First-principles data

- polar orthorhombic (Pca21) Hf0.5Zr0.5O2 with N on 3.12% of the anion sites and F on 3.12% of the anion sites, stress-free, one quasi-random Hf16Zr16O60N2F2 cell, single domain, axis 1 the long one and 3 along the polarization as counted from fluorite: hybrid DFT (HSE06) (remark: not checked against measurements) piezoelectric stress coefficient e33 -1.07 C/m², piezoelectric stress coefficient e31 -1.81 C/m², piezoelectric stress coefficient e32 -1.46 C/m², piezoelectric stress coefficient e15 -0.32 C/m², piezoelectric stress coefficient e24 0.53 C/m²
- polar orthorhombic (Pca21) Hf0.5Zr0.5O2 with La on 12.5% of the cation sites, Ti on 6.25% of the cation sites and compensating vacancies on 3.12% of the O sites, stress-free, one quasi-random Hf13Zr13La4Ti2O62 cell, single domain, axis 1 the long one and 3 along the polarization as counted from fluorite: r2SCAN+rVV10 (remark: not checked against measurements; functionals disagree widely) piezoelectric stress coefficient e33 -0.05 C/m²
- polar orthorhombic (Pca21) HfO2 with N on 3.12% of the anion sites and H on 3.12% of the anion sites, stress-free, Hf32O60N2H2 cell, single domain, axis 1 the long one and 3 along the polarization as counted from fluorite: hybrid DFT (HSE06) (remark: not checked against measurements) piezoelectric stress coefficient e33 -0.99 C/m², piezoelectric stress coefficient e31 -1.66 C/m², piezoelectric stress coefficient e32 -1.29 C/m², piezoelectric stress coefficient e15 -0.30 C/m², piezoelectric stress coefficient e24 0.47 C/m²
- wz-GaN:Zn,Zr with 8.33% Zn and 8.33% Zr as percentages of all cation sites, (0001) film at +2% biaxial strain, one quasi-random Ga40Zn4Zr4N48 cell, single domain: DFT (LDA) (remark: not checked against measurements) piezoelectric stress coefficient e33 1.57 C/m², piezoelectric stress coefficient e31 -0.35 C/m², piezoelectric stress coefficient e15 -0.21 C/m², e31,f -0.88 C/m²